Calculated properties

| crystal | symmetry | system | functional | remark | result |
|---|---|---|---|---|---|
| MAX-phase Ti₂GaC | - | substitutional molybdenum on the titanium site (MoTi), 1 in 16 | HSE06 | - | substitution energy 0.88 eV |
| LaBiO₃ | #62 | (100) surface, 9.7 Å film | r²SCAN | - | surface energy 0.75 J/m2 |
| TaTi₂Sn₂Se₁₀ | #156 | substitutional phosphorus on the selenium site (PSe) (site 9 of 10), 1 in 30 | r2SCAN+D3(BJ)-ATM+SOC | doubtful: it includes the strain energy of another functional's geometry | substitution energy 1.71 eV |
| Nb₃Mo₄ | #148 | - | MACE-MPA-0 (machine-learned potential) | - | elastic constant C44 126.0 GPa; Poisson's ratio (Hill average) 0.366 |
| MgScZr | #107 | - | HSE06 | - | calculated band gap 0.00 eV |
| Nb5V | C2/m | (010) surface, 6.8 Å film | PBEsol | - | mean distance to the nearest neighbour 2.707 Å; distance between the film's outermost nuclei 4.436 Å; shortest distance between two atoms 2.669 Å |
| Sc₅Si₃ | #193 | substitutional germanium on the scandium site (GeSc) (8-fold site), 1 in 20 | MS-B86bl | doubtful: it includes the strain energy of another functional's geometry | substitution energy 1.69 eV |
| CaRuCoAs2 | I-4m2 | - | r²SCAN | doubtful: it includes the strain energy of another functional's geometry | formation energy -0.64 eV/atom |
| Y₂PdAuAl₄ | #38 | neutral antisite yttrium on the palladium sublattice (YPd), 32-atom cell | HISS | - | density of states within about 0.4 eV of the Fermi level 0.258 states/eV per atom |
| Hf₅NbRu₄ | #123 | - | PET-OMAD-S (machine-learned potential) | - | formation energy -0.60 eV/atom |
| TaNbNi₂Pt₂ | #25 | - | HSE06 | - | calculated band gap 0.00 eV |
| SrCaMg₂Ag₄ | #25 | - | PBEsol | - | density of states within about 0.4 eV of the Fermi level 0.465 states/eV per atom |
| Nb₃SiN | #63 | - | HISS | - | density of states within about 0.2 eV of the Fermi level 0.284 states/eV per atom |
| ZrNi₂Cu₃ | #65 | - | r²SCAN | - | density of states within about 0.4 eV of the Fermi level 0.582 states/eV per atom |
| PbCdSe₂ | #186 | (101̄0) surface, 11.0 Å film | rSCAN | doubtful: it includes the strain energy of another functional's geometry | surface energy 0.19 J/m2 |
| titanium disilicide | #15 | substitutional molybdenum on the silicon site (MoSi) (12-fold site), 1 in 20 | PBEsol | - | substitution energy 1.46 eV |